DFT results

AuCuPt4Co2 [P4mm] / r2SCAN meta-GGA / nearest neighbours (Co–Pt): 2.61 Å / nearest neighbours (Pt–Cu): 2.63 Å / nearest neighbours (Au–Au): 2.73 Å
SrMgVP2O8 [P-1] / r²SCAN+U / field gradient Vzz (Sr): 6.77 ×10²¹ V/m² / field gradient's asymmetry (Sr): 0.89 / quadrupole coupling size (Sr): 49.9 MHz / highest NQR line (Sr): 7.76 MHz / field gradient Vzz (Mg): -2.03 ×10²¹ V/m² / field gradient's asymmetry (Mg): 0.38
SnPbSr2O6 [P2_1/c] / r2SCAN meta-GGA / distance to the next valence band: 0.00 eV
Sn2CaN2 [R-3m] / HSE06 hybrid DFT / calculated least direct gap: 1.92 eV / calculated band gap with spin-orbit coupling: 1.87 eV / calculated least direct gap with spin-orbit coupling: 1.92 eV
BaInSn3 [Cmcm] / r2SCAN meta-GGA / plasma frequency: 4.96 eV / rms Fermi velocity: 9.21 ×10⁵ m/s / resistivity times mean free path: 20.1 ×10⁻¹⁶ Ω m² / lowest plasma frequency: 1.51 eV / highest plasma frequency: 6.00 eV / resistivity times mean free path along best axis: 13.7 ×10⁻¹⁶ Ω m²
C4H6CuO6 [P21/c] / r²SCAN+rVV10 shifted to the HSE06 gap / onset of direct absorption at 1 per μm: 4.65 eV / calculated onset above band gap: 0.27 eV / onset of direct absorption at 10 per μm: 4.71 eV / direct absorption at 589 nm: 0.00 per μm / efficiency of an ideal solar cell 0.5 μm thick by direct absorption: 0.0 %
Na2KP3O9 [P-1] / r2SCAN meta-GGA / energy above hull: 1 meV/atom / cohesive energy: 5.00 eV/atom / density: 2.69 g/cm³
RuSc2Ca [P4/mmm] / r2SCAN meta-GGA / calculated band gap: 0.00 eV
Cu4Te5O12Cl4 [P4/n] / r2SCAN meta-GGA / bulk over shear modulus: 2.38 / longitudinal sound speed: 3.97 km/s / transverse sound speed: 2.06 km/s / mean sound speed: 2.30 km/s / Debye temperature: 269 K / minimum lattice thermal conductivity: 0.69 W/(m K)
Sn2AgSr2 [C2/m] / r2SCAN meta-GGA / mean Bader charge (Sr): 1.36 e / mean Bader charge (Ag): -0.66 e / mean Bader charge (Sn): -1.03 e
CdBaSb2 [I4/mmm] / r²SCAN+rVV10 / interband ε2 (3 eV): 17 / interband ε2 (5 eV): 8.6
NbTi3C4 [Cmmm] / r2SCAN meta-GGA / elastic constant (C44): 202 GPa / elastic constant (C55): 216 GPa / elastic constant (C66): 201 GPa